Computed values

bare m-HfO2(001) surface, Si atom (in Cl4Si2; bonded to 2 Cl and Si, and to O of the surface; one of 2 alike) of reacted Si2Cl6 (split into Cl4Si2 (on O) and 2 × Cl (on Hf)), coverage 0.95 per nm² / PBEsol ΔSCF on r2SCAN+rVV10 geometries (remark: not checked against measurements; the surface is metastable, as it has a lower form; other products may be lower) / core-level Si 2p3/2 binding-energy shift (relative to Si bonded to 3 Cl and Si in gaseous Si2Cl6) -2.00 eV
clean Cu(100) surface, Si atom (in Cl2HSi; bonded to H and 2 Cl, and to 4 Cu of the surface) of reacted SiHCl3 (split into Cl2HSi (on Cu) and Cl (on Cu)), coverage 0.99 per nm² / r2SCAN ΔSCF on r2SCAN+rVV10 geometries (remark: not checked against measurements; other products may be lower) / core-level Si 2p3/2 binding-energy shift (relative to Si bonded to H and 3 Cl in gaseous SiHCl3, after adding the adsorbate-free surface's work function) -3.95 eV / initial-state part of the Si 2p3/2 shift (relative to Si bonded to H and 3 Cl in gaseous SiHCl3, after adding the adsorbate-free surface's work function) -0.68 eV / final-state (screening) part of the Si 2p3/2 shift (relative to Si bonded to H and 3 Cl in gaseous SiHCl3, after adding the adsorbate-free surface's work function) -3.27 eV
(OH + H)/Si0.5Ge0.5(100) (Si–OH and Ge–H on each dimer, alternate sides of the row), Si atom (in H2ISi; bonded to 2 H and I, and to Ge of the surface) of reacted SiH2I2 (split into H2ISi (on Ge) and I (on Si)), coverage 0.82 per nm² / HSE06 ΔSCF on r2SCAN+rVV10 geometries (remark: not checked against measurements; one random arrangement of the alloy; other products may be lower) / core-level Si 2p3/2 binding-energy shift (relative to Si bonded to 2 H and 2 I in gaseous SiH2I2) -2.77 eV
hydroxylated wurtzite ZnO(0001) (5.6 bridging OH/nm²), Si atom (bonded to 3 H and Si) of intact adsorbed Si2H6, coverage 0.92 per nm² / HSE06 ΔSCF on r2SCAN+rVV10 geometries (remark: not checked against measurements; the slab has an unscreened polarization field; at best metastable, as a reacted form is lower; a bond of the surface opens) / core-level Si 2p3/2 binding-energy shift (relative to Si bonded to 3 H and Si in gaseous Si2H6) -3.27 eV
NH2- and H-passivated Si(100)-2×1 (one of each per dimer, NH2 lining one side of the row and H the other), Si atom (in ClH2Si; bonded to 2 H and Cl, and to N of the surface) of the adsorbed product of the step N-H* + SiH2Cl2 → N-SiH2Cl* + HCl, coverage 0.85 per nm² / r2SCAN ΔSCF on r2SCAN+rVV10 geometries (remark: not checked against measurements; the product may have lower forms) / core-level Si 2p3/2 binding-energy shift (relative to Si bonded to 2 H and 2 Cl in gaseous SiH2Cl2) -2.87 eV / initial-state part of the Si 2p3/2 shift (relative to Si bonded to 2 H and 2 Cl in gaseous SiH2Cl2) -1.24 eV / final-state (screening) part of the Si 2p3/2 shift (relative to Si bonded to 2 H and 2 Cl in gaseous SiH2Cl2) -1.63 eV
clean W(110) surface, Si atom (in SiH; bonded to H, and to 4 W of the surface) of the adsorbed product of the step SiH3* → SiH2* + H* (earlier: SiH4 dissociates at its bond to H), coverage 0.88 per nm² / r2SCAN ΔSCF on r2SCAN+rVV10 geometries (remark: not checked against measurements; the product may have lower forms) / core-level Si 2p3/2 binding-energy shift (relative to Si bonded to 4 H in gaseous SiH4, after adding the adsorbate-free surface's work function) -2.95 eV / initial-state part of the Si 2p3/2 shift (relative to Si bonded to 4 H in gaseous SiH4, after adding the adsorbate-free surface's work function) 1.00 eV / final-state (screening) part of the Si 2p3/2 shift (relative to Si bonded to 4 H in gaseous SiH4, after adding the adsorbate-free surface's work function) -3.95 eV
clean AlN(10-10), Si atom (in Cl3Si; bonded to 3 Cl, and to N of the surface) of the adsorbed product of the step Si2Cl6 → SiCl3* + SiCl3* (SiCl3 = trichlorosilyl), coverage 1.08 per nm² / HSE06 ΔSCF on r2SCAN+rVV10 geometries (remark: not checked against measurements; the product may have lower forms) / core-level Si 2p3/2 binding-energy shift (relative to Si bonded to 3 Cl and Si in gaseous Si2Cl6) -0.88 eV
bare 4H-SiC(11-20), Si atom (in C2H6ClSi; bonded to 2 C and Cl, and to C of the surface) of reacted SiMe3Cl (split into C2H6ClSi (on C and Si) and CH3 (on Si)), coverage 0.93 per nm² / PBEsol ΔSCF on r2SCAN+rVV10 geometries (remark: not checked against measurements; other products may be lower) / core-level Si 2p3/2 binding-energy shift (relative to Si bonded to 3 C and Cl in gaseous SiMe3Cl) 0.09 eV
OH-terminated amorphous Al2O3 (7.2 OH nm⁻²), Si atom (in Cl5Si2; bonded to 3 Cl and Si) of the adsorbed product of the step O-H* + Si2Cl6 → O-Si(SiCl3)Cl2* + HCl (SiCl3 = trichlorosilyl), coverage 0.90 per nm² / PBEsol ΔSCF on r2SCAN+rVV10 geometries (remark: not checked against measurements; one small patch, and a learned potential made the glass; the surface is metastable, as it has a lower form; the product may have lower forms) / core-level Si 2p3/2 binding-energy shift (relative to Si bonded to 3 Cl and Si in gaseous Si2Cl6) -1.27 eV
bare rutile TiO2(110), Si atom (in C3H9Si; bonded to 3 C, and to O of the surface) of reacted SiMe3Cl (split into C3H9Si (on O) and Cl (on Ti)), coverage 0.87 per nm² / r2SCAN ΔSCF on r2SCAN+rVV10 geometries (remark: not checked against measurements; other products may be lower) / core-level Si 2p3/2 binding-energy shift (relative to Si bonded to 3 C and Cl in gaseous SiMe3Cl) -0.81 eV / initial-state part of the Si 2p3/2 shift (relative to Si bonded to 3 C and Cl in gaseous SiMe3Cl) 0.38 eV / final-state (screening) part of the Si 2p3/2 shift (relative to Si bonded to 3 C and Cl in gaseous SiMe3Cl) -1.19 eV
amorphous InGaZnO4 with 6.9 OH per nm², Si atom (in Cl2HOSi; bonded to O and 2 Cl, and to O of the surface) of the adsorbed product of the step O-SiCl3* + H2O → O-SiCl2(OH)* + HCl (earlier: SiCl4 binds at O-H and loses Cl as HCl), coverage 0.86 per nm² / HSE06 ΔSCF on r2SCAN+rVV10 geometries (remark: not checked against measurements; one small patch, and a learned potential made the glass; the surface is metastable, as it has a lower form; the product may have lower forms) / core-level Si 2p3/2 binding-energy shift (relative to Si bonded to 4 Cl in gaseous SiCl4) -2.59 eV
β-phase Ga2O3 (010) facet with a hydroxyl layer of 5.8 terminally bound and 5.8 bridge-bonded OH per nm², Si atom (in C3H9Si; bonded to 3 C, and to O of the surface) of reacted SiMe3Cl (split into C3H9Si (on O) and Cl (on Ga)), coverage 0.73 per nm² / HSE06 ΔSCF on r2SCAN+rVV10 geometries (remark: not checked against measurements; other products may be lower) / core-level Si 2p3/2 binding-energy shift (relative to Si bonded to 3 C and Cl in gaseous SiMe3Cl) -0.52 eV